Compound; System; Method; Remark; Result
aqueous cleavage of the Si-O bond of Si(SiH3)3-OH (a cluster model of silicon) by F⁻; 3 further explicit waters, etchant at 1 mol/L, associative path; r2SCAN-D4/SMD//B3LYP-D4; this method missed its lab check; "Gibbs energy barrier at 25 °C (largest rise from the reactants or any minimum reached first) 72.3 kJ/mol; log10 of the Eyring rate per bond in s⁻¹ (25 °C, 1 mol/L of etchant) 0.1"
cleavage of the Nb–O bond by HF in water for the NbO(OH)2-ONbO(OH)2 cluster model of Nb2O5; 3 further explicit waters, etchant at 1 mol/L, an alternative to the lowest path found, a path on which the metal first binds the new group; r2SCAN-D4/SMD//B3LYP-D4; "this method missed its lab check; rough, as a constrained structure stands in for a saddle; the metal has fewer neighbors than in many solids, so may react far more easily than its film; the metal may hold too few waters; ωB97M-V's barriers on metals are below measured ones; forms with a further bridge, which can be much lower, were left out"; Gibbs energy barrier at 25 °C (largest rise from the reactants or any minimum reached first) 73.5 kJ/mol
cleavage of the Sn–O bond by HF in water for the Sn(OH)3-OSn(OH)3 cluster model of SnO2; 3 further explicit waters, etchant at 1 mol/L, a path on which the metal first binds the new group; LC-ωPBE-D3(BJ)/SMD//B3LYP-D4; "this method missed its lab check; the metal has fewer neighbors than in many solids, so may react far more easily than its film; the metal may hold too few waters; ωB97M-V's barriers on metals are below measured ones; forms with a further bridge, which can be much lower, were left out"; "Gibbs energy barrier at 25 °C (largest rise from the reactants or any minimum reached first) 48.9 kJ/mol; log10 of the Eyring rate per bond in s⁻¹ (25 °C, 1 mol/L of etchant) 4.2"
H3PO4-facilitated splitting of the Si–N linkage of Si(NH2)2(OH)-NHSiH3 (a molecular model of silicon nitride) by water in aqueous media; 3 further explicit waters, etchant at 1 mol/L, associative path; ωB97M-V/C-PCM//B3LYP-D4; "this method missed its lab check; probably overstates the barrier, as another protonated group would leave first; ωB97M-V's Si-N barriers are far below those from measured etch rates"; "Gibbs energy barrier at 25 °C (largest rise from the reactants or any minimum reached first) 62.4 kJ/mol; log10 of the Eyring rate per bond in s⁻¹ (25 °C, 1 mol/L of etchant) 1.9"
cleavage of the silicon–chlorine bond by aqueous F⁻ on a halogen-etched silicon surface modeled as a Si(SiH3)3–Cl cluster; 3 further explicit waters, etchant at 1 mol/L, associative path; LC-ωPBE-D3(BJ)/SMD//B3LYP-D4; "this method missed its lab check; rough, as its top isn't a saddle"; "Gibbs energy barrier at 25 °C (largest rise from the reactants or any minimum reached first) 47.3 kJ/mol; log10 of the Eyring rate per bond in s⁻¹ (25 °C, 1 mol/L of etchant) 4.5"
HF-assisted hydrolysis of the Si–Cl bond in SiCl(OH)2-Cl in aqueous solution; 3 further explicit waters, etchant at 1 mol/L, associative path; DLPNO-CCSD(T)/CBS//B3LYP-D4 plus ωB97M-V/SMD solvation; this method missed its lab check; "Gibbs energy barrier at 25 °C (largest rise from the reactants or any minimum reached first) 50.0 kJ/mol; log10 of the Eyring rate per bond in s⁻¹ (25 °C, 1 mol/L of etchant) 4.0"
the aqueous cleavage of the Si-O bond of Si(OH)F2-OSi(OH)3 (a cluster model of SiO2) by HF; 3 further explicit waters, etchant at 1 mol/L, an alternative to the lowest path found, associative path; LC-ωPBE-D3(BJ)/SMD//B3LYP-D4; this method missed its lab check; Gibbs energy barrier at 25 °C (largest rise from the reactants or any minimum reached first) 38.2 kJ/mol
reaction of the silicon oxynitride model cluster Si(OSiH3)(NH2)2-NHSiH3 with HF and H3O⁺ in water to break the Si–N bond; 3 further explicit waters, etchant at 1 mol/L, its parts already together, an alternative to the lowest path found, associative path; PBE0-D3(BJ)/SMD//B3LYP-D4; "this method missed its lab check; ωB97M-V's Si-N barriers are far below those from measured etch rates"; Gibbs energy barrier at 25 °C (largest rise from the reactants or any minimum reached first) 25.9 kJ/mol
aqueous cleavage of the Si-O bond of Si(OH)3-OB(OH)3⁻ (a cluster model of borosilicate glass) by water; 3 further explicit waters, in pure water, an alternative to the lowest path found, associative path; LC-ωPBE-D3(BJ)/SMD//B3LYP-D4; this method missed its lab check; Gibbs energy barrier at 25 °C (largest rise from the reactants or any minimum reached first) 109.6 kJ/mol
OH⁻ attack on a Ga(OH)2(H2O)-AsH2 cluster representing GaAs with Ga–As bond rupture in aqueous medium; 3 further explicit waters, etchant at 1 mol/L, hydrolysis; LC-ωPBE-D3(BJ)/SMD//B3LYP-D4; "this method missed its lab check; the metal has fewer neighbors than in many solids, so may react far more easily than its film; the metal may hold too few waters; ωB97M-V's barriers on metals are below measured ones"; "Gibbs energy barrier at 25 °C (largest rise from the reactants or any minimum reached first) 85.3 kJ/mol; log10 of the Eyring rate per bond in s⁻¹ (25 °C, 1 mol/L of etchant) -2.2"
the aqueous cleavage of the B-O bond of B(OH)2-OPO(OH)2 (a cluster model of borophosphosilicate glass) by HF with H3O⁺; 3 further explicit waters, etchant at 1 mol/L, its parts already together, associative path; ωB97M-V/C-PCM//B3LYP-D4; this method missed its lab check; "Gibbs energy barrier at 25 °C (largest rise from the reactants or any minimum reached first) 42.7 kJ/mol; log10 of the Eyring rate per bond in s⁻¹ (25 °C, 1 mol/L of preassociated etchant) 5.3"
neutral Si–N bond hydrolysis in Si(OH)3–NHSi(CH3)3 (SiCN cluster model) in water; 3 further explicit waters, in pure water, an alternative to the lowest path found, associative path; LC-ωPBE-D3(BJ)/SMD//B3LYP-D4; "this method missed its lab check; ωB97M-V's Si-N barriers are far below those from measured etch rates"; Gibbs energy barrier at 25 °C (largest rise from the reactants or any minimum reached first) 85.3 kJ/mol
the aqueous cleavage of the B-O bond of B(OH)2-OB(OH)2 (a cluster model of B2O3) by HF with H3O⁺; 3 further explicit waters, etchant at 1 mol/L, its parts already together, an alternative to the lowest path found, associative path; r2SCAN-D4/SMD//B3LYP-D4; this method missed its lab check; Gibbs energy barrier at 25 °C (largest rise from the reactants or any minimum reached first) 45.4 kJ/mol
breaking of the Si-N bond of the SiN_x model cluster Si(NH2)F2-NH2 by the HF/H3O⁺ pair in water; 3 further explicit waters, etchant at 1 mol/L, its parts already together, associative path; LC-ωPBE-D3(BJ)/SMD//B3LYP-D4; "this method missed its lab check; ωB97M-V's Si-N barriers are far below those from measured etch rates"; "Gibbs energy barrier at 25 °C (largest rise from the reactants or any minimum reached first) 81.3 kJ/mol; log10 of the Eyring rate per bond in s⁻¹ (25 °C, 1 mol/L of preassociated etchant) -1.5"
cleavage of the Si–C bond in Si(OH)2F-CH3, a molecular model of low-k organosilicate glass, by aqueous HF; 3 further explicit waters, etchant at 1 mol/L, an alternative to the lowest path found, associative path; r2SCAN-D4/SMD//B3LYP-D4; this method missed its lab check; Gibbs energy barrier at 25 °C (largest rise from the reactants or any minimum reached first) 135.3 kJ/mol
aqueous cleavage of the Sn-O bond of Sn(CH3)(OH)2-OSn(OH)2CH3 (a cluster model of a tin-oxo resist) by H2O2 (keeping its O-O bond); 3 further explicit waters, etchant at 1 mol/L, a path on which the metal first binds the new group; ωB97M-V/C-PCM//B3LYP-D4; "this method missed its lab check; the metal has fewer neighbors than in many solids, so may react far more easily than its film; the metal may hold too few waters; ωB97M-V's barriers on metals are below measured ones; forms with a further bridge, which can be much lower, were left out"; "Gibbs energy barrier at 25 °C (largest rise from the reactants or any minimum reached first) 37.0 kJ/mol; log10 of the Eyring rate per bond in s⁻¹ (25 °C, 1 mol/L of etchant) 6.3"